Simulation summary

Q: What does HSE06 with spin-orbit coupling give for CsMoNaO4 (space group Cc, monoclinic)?
A: The HSE06+SOC band gap indirectness (E_dir − Eg) is 0.05 eV.

Task: estimate the HSE06 with spin-orbit coupling result for orthorhombic GeSe.
Answer: HSE06+SOC band gap indirectness (E_dir − Eg) 0.00 eV

Task: estimate the HSE06 with spin-orbit coupling result for Tl2ThCl6 (space group C2/c).
Answer: HSE06+SOC band gap indirectness (E_dir − Eg) 0.08 eV

Task: estimate the HSE06 with spin-orbit coupling result for AcBa2NbO6 (space group P21/c, monoclinic).
Answer: HSE06+SOC band gap indirectness (E_dir − Eg) 0.05 eV

Task: estimate the HSE06 with spin-orbit coupling result for AcTaO4 (space group I41/a).
Answer: HSE06+SOC band gap indirectness (E_dir − Eg) 0.02 eV

Task: estimate the HSE06 with spin-orbit coupling result for zinc-blende ZnS (space group F-43m).
Answer: HSE06+SOC band gap indirectness (E_dir − Eg) 0.00 eV

Q: What does HSE06 with spin-orbit coupling give for Br4S2Te2Zr3 (space group P2/m, monoclinic)?
A: The HSE06+SOC band gap indirectness (E_dir − Eg) is 0.01 eV.

Q: What does HSE06 with spin-orbit coupling give for OsSbAs (space group P21/c)?
A: The HSE06+SOC band gap indirectness (E_dir − Eg) is 0.41 eV.